Computed values

Task: estimate the PBEsol result for CaTl2I4 (C2/m, no. 12) (-1.2% [010] uniaxial strain).
Answer: lattice constant b 4.532 Å, density 5.635 g/cm³, mean distance to the nearest neighbour 3.167 Å, shortest distance from I to its first shell of neighbours 3.086 Å and longest distance from I to its first shell of neighbours 3.423 Å

Task: estimate the BEEF-vdW result for Zn6Ag2B (Fm-3m, no. 225) (remark: doubtful).
Answer: density of states within about 0.2 eV of the Fermi level 0.381 states/eV per atom

Task: estimate the PBEsol result for CdSe (C2/m).
Answer: density 7.137 g/cm³, mean distance to the nearest neighbour 2.809 Å and mean distance from Cd to its 6 nearest neighbours 2.813 Å
Measurements on CdSe (P63mc) find a density of 5.74 g/cm³ (300 K).

Q: What does HSEsol give for Co2FeSi (Fm-3m, no. 225) (-1.2% [001] uniaxial strain) (remark: without LO-TO splitting)?
A: The highest zone-center phonon is 342 cm⁻¹.

Q: What does PBEsol give for BaPbLu4O8 (Amm2, no. 38) (-3% isotropic strain within the (001) plane)?
A: The volume is 14.0 Å³ per atom.

Q: What does LDA give for WTiGe2 (P-6m2, no. 187)?
A: The formation energy is -0.20 eV per atom.

Q: What does LDA give for GaAl3P2Sb2 (Cm, no. 8) (remark: doubtful: it includes the strain energy of another functional's geometry)?
A: The formation energy is -0.30 eV per atom.

Task: estimate the MACE-MPA-0 (machine-learned potential) result for MgInGaHfO6 (R3).
Answer: formation energy -2.55 eV per atom

Task: estimate the r2SCAN result for BeTa (Cmcm, no. 63) (in the unit cell of BeZr).
Answer: electron-phonon coupling constant λ 1.280 and electrons' mean free path at 300 K 1.532 nm

Q: What does r2SCAN give for YCoGa5 (P4/mmm, no. 123)?
A: The phonon-limited resistivity at 300 K is 14.4 μΩ cm.

Q: What does MACE-MPA-0 (machine-learned potential) give for V3C2N (Immm) (+0.5% biaxial strain in the (001) plane)?
A: The energy relative to the unstrained cell is 0.821 meV/atom and the mean in-plane stress, positive in tension is 2.931 GPa.

Task: estimate the PBEsol result for BaMgZrSe4 (P4/nbm, no. 125) (remark: without LO-TO splitting).
Answer: highest zone-center phonon 333 cm⁻¹

Task: estimate the PET-OMAD-S (machine-learned potential) result for YRh3Ga2 (P6/mmm, no. 191).
Answer: elastic constant C44 77.70 GPa, Poisson's ratio (Hill average) 0.292, longitudinal speed of sound in a polycrystal 5.340 km/s, transverse speed of sound in a polycrystal 2.893 km/s and elastic Debye temperature 377.7 K

Q: What does HSE06+D3(BJ) give for Sn3S4Se2 (C2/m, no. 12) (-3% [010] uniaxial strain)?
A: The volume is 22.5 Å³ per atom.

Q: What does LDA give for NiAs-type ScTe (-1% isotropic strain within the (11-20) plane) (remark: without LO-TO splitting)?
A: The highest zone-center phonon is 242 cm⁻¹.

Task: estimate the HSE06 result for Mo2RuIr5Al4 (I4/mmm, no. 139) (remark: doubtful).
Answer: energy of mixing from MoIr3Al2 and MoRu3Al2 in the P4/mmm structure -18.00 meV/atom

Q: What does rVV10 give for ZrMoTiTe6 (R3, no. 146)?
A: The bulk modulus is 31 GPa.

Task: estimate the PBEsol+SOC result for Sc3As2 (R-3m) (remark: doubtful: it includes the strain energy of another functional's geometry).
Answer: formation energy -1.01 eV per atom

Task: estimate the PBEsol+DMFT result for Ta3NbAs4 (C2).
Answer: largest lasting moment of a d shell in the paramagnet 0.054 μB, largest instantaneous moment of a d shell 1.726 μB and mass enhancement of the quasiparticles 1.025

Q: What does r2SCAN give for FrOsF6 (R-3m, no. 166) (-2% isotropic strain within the (10-10) plane) (remark: without LO-TO splitting)?
A: The highest zone-center phonon is 677 cm⁻¹.

Q: What does PBEsol give for YCuSSe (Cmm2, no. 35)?
A: The electron effective mass is 0.30 electron masses.

Task: estimate the HSE06 result for TaW6 (R-3m, no. 166).
Answer: volume 16.1 Å³ per atom

Q: What does HSE06 give for KLi6PO6 (R-3m, no. 166)?
A: The calculated band gap is 5.90 eV.

Q: What does r²SCAN+D3(BJ) give for V2ZrS5Te (P3m1, no. 156)?
A: The density of states within about 0.2 eV of the Fermi level is 0.228 states/eV per atom, the spin polarisation near the Fermi level is 41.84 % and the largest spin moment on one atom is 1.198 μB.

Task: estimate the DD-r²SCANH result for InAsS4 (I-4, no. 82) (in the unit cell of InPS4).
Answer: calculated smallest direct gap 3.762 eV

Q: What does HSE06 give for Al2In2PAsSb2 (Cm, no. 8) (-1.5% [100] uniaxial strain)?
A: The calculated smallest direct gap is 0.454 eV, the energy relative to the unstrained cell is 1.988 meV/atom and the uniaxial stress, positive in tension is -1.516 GPa.

Task: estimate the MACE-MPA-0 (machine-learned potential) result for YTi2N3 (P-3m1, no. 164).
Answer: shear modulus (Hill average) 145.5 GPa, Young's modulus (Hill average) 362.2 GPa, elastic constant C11 413.0 GPa, elastic constant C12 127.0 GPa, elastic constant C13 153.9 GPa and elastic constant C33 435.4 GPa

Q: What does HSE06+D3(BJ) give for InAlSSe (Pm, no. 6)?
A: The calculated band gap is 1.81 eV.

Task: estimate the optB88-vdW result for SrCaGe2Se4 (P2/m, no. 10).
Answer: volume 26.0 Å³ per atom

Task: estimate the r2SCAN result for stannite Cu2CdSnS4 (I-42m) (+3.6% uniaxial strain along [100]).
Answer: volume 21.3 Å³ per atom

Q: What does r2SCAN give for Co2NiSn4 (R-3m)?
A: The density is 8.613 g/cm³, the mean distance to the nearest neighbour is 2.561 Å, the lattice constant a is 4.043 Å, the lattice constant c is 26.61 Å and the mean distance from the Ni site to its 8 nearest neighbours is 2.612 Å.

Task: estimate the HSE06 result for Pd2InAl (P4/mmm).
Answer: elastic constant C13 116.5 GPa, elastic constant C33 184.0 GPa, elastic constant C44 62.12 GPa, Poisson's ratio (Hill average) 0.346, longitudinal speed of sound in a polycrystal 4.705 km/s and transverse speed of sound in a polycrystal 2.281 km/s